Computed values

Q: What does HSE give for the V<sub>B</sub>–Ge<sub>B</sub> center in cubic BAs (in the lowest form on its migration path) (remark: not checked against measurements)?
A: The lowest eigenvalue of the elastic dipole tensor in charge state -2, with the Fermi level at the VBM (positive for lattice expansion) is 10.1 eV, the intermediate principal double-force moment of the defect (elastic dipole, positive = expansive), charge -2, Fermi level at the top of the valence band is 12.7 eV and the largest principal value of the elastic dipole tensor in charge state -2 with the Fermi level at the VBM (positive for lattice expansion) is 13.6 eV.

Task: estimate the HSE result for Fe on Ga's site next to Si on Ga's site in beta-Ga2O3 (C2/m) (in its lowest form at each charge) (remark: the supercell may bias an open shell's anisotropy; not checked against measurements).
Answer: P<sub>min</sub> (q = 0), lowest principal value of the elastic dipole tensor P<sub>ij</sub> (P > 0 for expansion) -2.3 eV, second-largest principal component of the elastic dipole tensor for charge state 0 (positive if the defect expands the lattice) 0.5 eV and maximum eigenvalue of the elastic dipole tensor P<sub>ij</sub> for q = 0 (positive = expansive) 2.3 eV

Task: estimate the HSE result for the O<sub>N</sub>–Al<sub>Si</sub> center in sinoite (Si<sub>2</sub>N<sub>2</sub>O) (in its lowest form at each charge) (remark: the supercell may bias an open shell's anisotropy; not checked against measurements).
Answer: lowest eigenvalue of the elastic dipole tensor in charge state +1, with the Fermi level at the VBM (positive for lattice expansion) -0.8 eV, intermediate principal double-force moment of the defect (elastic dipole, positive = expansive), charge +1, Fermi level at the top of the valence band 1.4 eV and largest principal value of the elastic dipole tensor in charge state +1 with the Fermi level at the VBM (positive for lattice expansion) 4.3 eV

Q: What does r²SCAN give for the W<sub>Hf</sub>–Ba<sub>Hf</sub> center in monoclinic HfO<sub>2</sub> (P2<sub>1</sub>/c, No. 14) (in its lowest form at each charge) (remark: the supercell may bias an open shell's anisotropy; not checked against measurements)?
A: The lowest eigenvalue of the elastic dipole tensor in charge state -2, with the Fermi level at the VBM (positive for lattice expansion) is 19.5 eV, the intermediate principal double-force moment of the defect (elastic dipole, positive = expansive), charge -2, Fermi level at the top of the valence band is 23.9 eV and the largest principal value of the elastic dipole tensor in charge state -2 with the Fermi level at the VBM (positive for lattice expansion) is 35.6 eV.